Calculated properties

## CdHg4Cs6 (P6_3mc, No. 186)
r2SCAN+rVV10, from the optical spectrum results
free-carrier plasma energy: 1.16 eV